Simulation summary

Q: What does HSE06 give for HfFe5 (space group #216) (ε_biax = +2% in the (001) plane, all other strains zero)?
A: The theoretical electronic band gap is 0.00 eV.

Task: estimate the r2SCAN result for K2H4FeS2O10 (space group P-1).
Answer: cell parameter a 5.377 Å, b lattice parameter 6.427 Å, unit-cell edge length c 7.255 Å, ρ_calc 2.730 g/cc and average nearest-neighbor distance ⟨dNN⟩ 1.485 Å

Task: estimate the r2SCAN+rVV10 result for Cu2Bi2ZrO4Se2 (space group #139).
Answer: harmonic average of the effective mass of holes over crystal directions 0.664 m₀

Q: What does rMS-RPBEl give for LaYP2 (space group R-3m)?
A: The ΔEf is -1.66 eV per atom.

Q: What does PBEsol+SOC give for C4H12Cl2CoN20 (space group #104) (under 16 GPa)?
A: The maximum local spin moment is 0.813 μ_B and the maximum absolute local orbital moment is 0.002 μ_B.

Task: estimate the HSE06 result for VPO5 (space group #129) (starting from the P4/n structure) (remark: doubtful: it relaxed to a cell whose proportions differ from the given one's by over 8%).
Answer: θD from the mean sound velocity 431.8 K

Q: What does r2SCAN give for Cs2CrBr6 (space group #225) (uniaxial strain ε = +3% along [110])?
A: The net spin moment is 0.26 μB/atom.

Task: estimate the HSE06 result for SnGe11Si2 (space group #160) (under 4 GPa).
Answer: theoretical minimum vertical band gap 0.538 eV

Task: estimate the G0W0+BSE result for CsK2F3 (space group #164).
Answer: binding energy of the lowest zero-momentum exciton 1.512 eV, lowest bright exciton energy 7.812 eV and index of refraction at 589 nm (excitons included) 1.490

Task: estimate the PBEsol result for MgHgPb2As4 (space group I-4) (-0.5% biaxial strain in the (001) plane).
Answer: theoretical electronic band gap 0.00 eV

Q: What does PET-MAD-S 1.6 (machine-learned potential) give for Cu2ZnO4 (space group #88) (ε_biax = -2.4% in the (001) plane)?
A: The V/N is 9.4 Å3/atom.

Q: What does r2SCAN+rVV10 give for NaMoF6 (space group #225) (remark: doubtful: the average over energy may be far from the value at the Fermi level itself, and can even change the other way)?
A: The average DOS within approximately ±0.2 eV of the Fermi level is 0.972 states/eV per atom.